Computed values

HSE06 predicts that the Fe_La defect in hexagonal La2O3 (P-3m1) (net magnetization 4 μB (q = -1), 3 μB (q = -2)) (remark: it has rearranged away from the named sites; such values missed their lab check) has a relaxation energy (charge -1, from the geometry of charge -2) of 1.69 eV.